First-principles data

crystal; space group; case; method; remark; result
amorphous In-Ga-Zn oxide (In:Ga:Zn = 2:1:1); -; "Ga atom (bonded to 5 O; 2.58 Å from the defect) at two interstitial H from a split H2 (charge 0; as one H on metal and a hydroxyl; the metals nearest to either H are In at 1.7 Å, Zn at 2.5 Å, Ga at 2.6 Å, In at 2.6 Å and Ga at 3.0 Å)"; HSE06 on r²SCAN geometries; "such values missed their lab check; a learned potential made the glass; the structure isn't a minimum in HSE06; the sign means little, as η is near 1"; C_Q(⁷¹Ga) 21.9 MHz
zirconium disilicide; Cmcm; Zr-site La (LaZr), rich limits set by the pure elements or spontaneous vacancies, ignoring other compounds; PBEsol on r²SCAN geometries; not checked against measurements; "defect formation energy of dissolved La, Zr-rich chemical potentials, bulk La reference 1.90 eV; defect formation energy of dissolved La, Si-rich chemical potentials, bulk La reference -0.37 eV"
gaseous Ga(SiCl3)Cl2; -; name: dichloro(trichlorosilyl)gallium; G0W0@ωB97X-D3(BJ)//ωB97X-D3(BJ); not checked against measurements; "ionization energy of occupied level 8, counted from the highest, degenerate levels grouped 15.9 eV; ionization energy of occupied level 9, counted from the highest, degenerate levels grouped 18.3 eV; ionization energy of occupied level 10, counted from the highest, degenerate levels grouped 24.7 eV; ionization energy of occupied level 11, counted from the highest, degenerate levels grouped 25.3 eV; ionization energy of occupied level 12, counted from the highest, degenerate levels grouped 25.8 eV; ionization energy of occupied level 13, counted from the highest, degenerate levels grouped 25.9 eV"
monoclinic HfO2; P21/c; Bi on Hf's site, charge 0, spin 1/2, about C1 symmetry, nucleus: O with 3 Hf at 2.15 to 2.23 Å and 1 Bi at 2.29 Å, 2.29 Å from the atom with the most spin; DD-PBE0 on HSE06 geometries; this charge is never the stable one; "isotropic hyperfine interaction with the oxygen-17 nucleus -25.0 MHz; anisotropic ¹⁷O hyperfine coupling constant b (A∥ = a + 2b) -14.9 MHz; quadrupolar coupling constant χ of oxygen-17 -1.75 MHz; net spin within the atom's Voronoi cell 0.091 electrons"
alpha-aluminium oxide; -; Zn-vacancy pair (ZnAl–VAl), charge -2, spin 1, about C1 symmetry, nucleus: Al with 6 O at 1.83 to 1.99 Å, 1.92 Å from the atom with the most spin; DD-PBE0 on HSE06 geometries; the isotropic part lacks core polarization; "²⁷Al isotropic hyperfine coupling constant -12.0 MHz; ²⁷Al dipolar hyperfine coupling b (A∥ = a_iso + 2b) 0.69 MHz"
α-quartz silicon dioxide; -; Ge-Li pair (Ge_Si–Li_i), charge 0, spin 1/2, about C1 symmetry, nucleus: O with 1 Si at 1.61 Å, 1 Li at 1.83 Å and 1 Ge at 2.01 Å, 2.01 Å from the atom with the most spin; r²SCAN on HSE06 geometries; this charge is never the stable one; "quadrupolar coupling constant χ of oxygen-17 -3.35 MHz; net spin within the atom's Voronoi cell 0.195 electrons"
activated complex through which NbI5 and Al(C2H5)3 exchange ligands in the gas phase to form Nb(C2H5)I4 and Al(C2H5)2I; -; singlet path, step 1 of 2; ωB97X-D3(BJ); -; "magnitude of ν_imag 39 cm⁻¹; Σq_Hirshfeld (atoms of reactant 1) 0.18 e"
the reaction CH3NC(CH2)N* → CH2CN* + CH3N* on Al-terminated NiAl(100); -; -; rev-vdW-DF2; not checked against measurements; ΔrE for separately adsorbed species 0.29 eV
W diffusion along the coincidence-site-lattice interface between Rh(111) and Ta-terminated WC-structured TaN(0001); -; matched at 16:13 surface cells, rotated by 13.9°, TaN strained by 1.5% and 1.5%; RPBE; "the same calculation in r2SCAN missed its lab check; an idealized interface; metastable, as the host can rebuild around the defect"; segregation energy referenced to the solute's lowest-energy site in bulk Rh (negative values favor segregation) 0.19 eV
Al2O3 on InGaZn4O7 (both amorphous); -; "added C atom (bonded to 3 O at 1.24 to 1.32 Å; 1.6 Å into the amorphous InGaZn4O7 from the interface) at C on O's site with added H (charge +7; 2.8 Å into the amorphous InGaZn4O7 from the interface) in a stack"; HSE; "one small model of the interface; includes a wider rearrangement of the stack; an unsure alignment; atoms move off their sites"; q_C (IAO, ground state) 0.71 e
fluorinated rutile GeO2(110), with 5.6 terminal F and 5.6 bridging F per nm²; -; etch step *GeF2 + *O + HF(g) + H2O(g) → *GeF2-F + *O-H + H2O(g) (HF splitting its H-F bond over GeF2 and O, with H2O as the proton's relay), at a site with one Ge that starts bonded to O at 1.84, O at 1.84, O at 1.86, O at 1.86, F at 1.92 and F at 1.92 Å, 1.07 nm² cell; HSE06-D3(BJ)//r²SCAN+rVV10; "not checked against measurements; other bonds change too; sensitive to the slab's thickness; the products lie above the transition state; the saddle covers only part of the step"; "activation energy from the adsorbed state 0.56 eV; transition state energy ETS referenced to the free reactants -0.26 eV; maximum energy increase from any state to any later state along the reaction path, counting desorption 2.13 eV"
the aqueous cleavage of the B-O bond of B(OH)2-OSi(OH)3 (a cluster model of borosilicate glass) by H3PO4 with H3O⁺; -; 3 further explicit waters, etchant at 1 mol/L, its parts already together, associative path; ωB97M-V/SMD//B3LYP-D4; "this method missed its lab check; in ωB97M-V/SMD it lies below a neighboring minimum, so is no barrier from that side"; "ΔG of TS2 vs. separated reactants (H transfer, 25 °C) 61.0 kJ/mol; TS3 free energy vs. free reactants (B-O bond rupture, 25 °C) 59.9 kJ/mol"